Crystal & Case & Theory & Remark & Segregation energy from the film's middle (negative if favorable) [eV per Zn] \\
\hline
unsupported 6-cation-layer ZrO$_2$ (101) slab cleaved from the tetragonal P42/nmc phase & indexed on a 3.6 × 3.6 × 5.2 Å cell, bare, doped with 1 Zn for Zr and 1 O vacancy per 45 Å² cell, dopants in the outermost cation layer & r²SCAN on r²SCAN+rVV10 geometries & the same calculation in r2SCAN+rVV10 missed its lab check; the doped film is only metastable; the doped film is only metastable with the dopants in the middle; includes a rearrangement of a face with the dopants in the middle & -1.301 \\